Compound	Symmetry	Case	Functional	Result
Hf2InC MAX phase(10-10)	P6_3/mmc, No. 194	top layer In (out of Hf2In), then 2 Hf (out of Hf2In) and 2 C	DFT-r2SCAN	outward relaxation of surface In atoms relative to the slab center -0.11 Å
TmCuGe(10-12)	P6_3/mmc, No. 194	top layer CuGe, then 2 Tm	DFT-r2SCAN	outward relaxation of surface Ge atoms relative to the slab center -0.24 Å; outward relaxation of surface Cu atoms relative to the slab center -0.67 Å